Computed values

LaY2C6 in C2/m
functional: r2SCAN meta-GGA
density ρ: 4.80 g/cm^3
E_compound − E_competing phases: 48 meV/atom
cohesion energy: 6.77 eV per atom
density of states at the Fermi level: 0.28 per eV per atom

hexagonal BeSrSi in P6₃/mmc, #194
functional: r2SCAN meta-GGA
lowest Grüneisen coefficient of Brillouin-zone-centre vibrations with frequencies exceeding 50 cm⁻¹: 0.46
mode Grüneisen parameter of the highest-frequency zone-center phonon: 1.49
dω/dP of the highest-frequency Γ-point mode: 10.80 cm⁻¹ per GPa
maximum zone-center phonon frequency without the nonanalytic correction: 428 1/cm
Raman pressure coefficient ∂ω/∂p (highest-frequency Raman line): 10.80 cm⁻¹ per GPa
hydrostatic bulk modulus: 59 GPa

rhombohedral Tl₆TeO₁₂ in R-3, #148, (01-12) surface
functional: r2SCAN meta-GGA
surface energy per unit area: 0.7 J m⁻²

hexagonal FeB₂ in P6/mmm, #191
functional: r2SCAN meta-GGA
bulk modulus K: 210 GPa

tetragonal Nb₂TaHO₃ in P4/mmm, #123
functional: r²SCAN, intrinsic part, bands filled at 300 K
spin-Hall conductivity (SHC) at the r²SCAN level: -134 ħ/e S/cm
r²SCAN intrinsic SHC for a spin current polarized along its flow direction: 57 ħ/e S/cm

rhombohedral AlCr₄ in R-3m, #166
functional: r2SCAN meta-GGA
average volume per atom: 13 Å3/atom

beta-Ge₃N₄
functional: HSE06 hybrid DFT
computed smallest direct gap: 3.74 eV
density ρ: 5.29 g/cm^3
E_compound − E_competing phases: -87 meV/atom
experiment: Ge3N4 (phase not stated): density = 5.25 g/cm³ (300 K)

hexagonal TlPd in P6₃/mmc, #194
functional: first-order quasi-harmonic phonons in HSE06 (with r²SCAN's k-mesh correction)
vibrationally corrected HSE06 volume V at T = 300 K: 22.04 Å3/atom
fraction of the positive contribution to thermal expansion canceled by modes with negative Grüneisen parameters at 300 K (HSE06): 4 %

tetragonal SiTe₂ in I-42d, #122
functional: r2SCAN meta-GGA
formation energy: -0.1 eV per atom

trigonal Al₃AgTl₂Si₃O₁₂ in P3, #143
functional: DD-RSH-CAM with spin-orbit coupling
computed smallest vertical gap relative to the band gap Eg, both from DD-RSH-CAM: 0.38 eV

monoclinic SiC₃ in C2/m, #12
functional: r2SCAN meta-GGA
net magnetization: 0.0 μB/atom

hexagonal CrScS₃ in P6₃22, #182
functional: HSE06 hybrid DFT
computed band gap Eg: 2.0 eV